First-principles data

compound & case & functional & remark & result \\
\hline
W(NtBu)2(NMe2)2 adsorbed on bare W(110) & adsorbed as the whole molecule, 0.67 per square nanometre & r2SCAN+rVV10 & partly dissociated, with a bond stretched by over 18%; at best metastable, as a reacted form is lower in r2SCAN+rVV10 & minimum W–W bond length, adsorbate to surface 2.65 angstrom; closest bonding distance of adsorbate N to surface W 1.97 angstrom; largest W-N bond length change upon adsorption 0.501 angstrom; largest C-N bond length change upon adsorption 0.049 angstrom; largest C-H bond length change upon adsorption 0.020 angstrom \\
gaseous SiF4(NHMe2)⁻ & doublet, in loosely held pieces, anion of: (dimethylamine)tetrafluorosilicon & ωB97X-D3(BJ) & the ion is at best metastable & zero-point energy correction 2.831 eV \\
a-SiO2 with a surface OH coverage of 4.1 per nm² & reaction O-H* + HfCpCl3 → O-Hf(C5H5)Cl2* + HCl (HfCpCl3 = trichloro(cyclopentadienyl)hafnium) at a full inhibitor layer of bis(dimethylamino)dimethylsilane (bound by SiMe2(NMe2)2 + H* → SiC4H12N* + C2H7N; 2.1 per nm²), at a gas pressure of 10 Pa, in a 1.45 nm² simulation cell & transition-state theory on optB88-vdW//r2SCAN+rVV10 & not checked against measurements; one patch of a glass that a learned potential made; the slab has a lower form; with estimated vibrations & Arrhenius activation energy of the surface reaction starting from the adsorbed state at 250 °C 1.08 eV; log10(k/s⁻¹) from the adsorbed state at 250 °C 0.8; base-10 logarithm of the reverse rate coefficient in s⁻¹ at 250 °C 10.8; log10 of the reaction probability per impingement at T = 250 °C -8.4 \\
an isolated pair of neutral Ar and Ag atoms & lowest electronic state found, relative to the separate atoms & scalar-relativistic Hartree-Fock & not checked against measurements & interatomic potential at 0.6 Å 893.7 eV; interatomic potential at 0.7 Å 535.4 eV; interatomic potential at 0.8 Å 318.0 eV; interatomic potential at 0.9 Å 195.2 eV; interatomic potential at 1 Å 125.0 eV; interatomic potential at 1.1 Å 82.87 eV \\
clean Ru(0001) surface & tetrakis(dimethylamido)titanium adsorbed on a full inhibitor layer of butanethiol (bound by BuSH → C4H9S* + ½ H2; 5.7 per nm²), slab cell with a surface area of 1.57 nm² & transition-state theory on optB88-vdW//r2SCAN+rVV10 & not checked against measurements; with estimated vibrations & base-10 logarithm of the rate constant for desorption of the intact molecule in s⁻¹ at 150 °C 10.5; base-10 logarithm of the rate constant for desorption of the intact molecule in s⁻¹ at 250 °C 12.2 \\
reactant complex of the gas-phase reaction HfCp2Cl2 + SiH3NHSiH3 → Hf(N(SiH3)2)CpCl2 + CpH & singlet; second reactant: a molecular model of an imide bridge; surface modeled: silicon nitride & r2SCAN-D4//ωB97X-D3(BJ) & not checked against measurements & enthalpy minus the summed enthalpies of the isolated reactants, all at 298 K -25.4 kJ mol⁻¹ \\
Cu(C2O4)(OH)²⁻ ion in water solution & linear, singlet, ligand bound by 1 carboxyl O; ligand, in any protonation state: oxalate & B3LYP-D4/C-PCM with no outer waters & - & d(O–H) of the most positively charged hydrogen 0.969 angstrom; zero-point energy 96.9 kJ mol⁻¹; CN(Cu) 2 \\
first transition state for Al-N bond cleavage by Cl⁻ in the AlN cluster model Al(OH)2(H2O)-NHAl(OH)2(H2O) in water & 3 further explicit waters, etchant at 1 mol/L, a path on which the metal first binds the new group; at this point: Al-Cl forms & ωB97M-V/SMD//B3LYP-D4 & - & bond order (Wiberg) of the Al–N linkage to the departing fragment 0.45; central Al atomic charge (IAO) 1.43 e; charge of the departing N atom in the intrinsic atomic orbital basis -1.06 e; Wiberg index for the partially formed Al-Cl bond 0.29 \\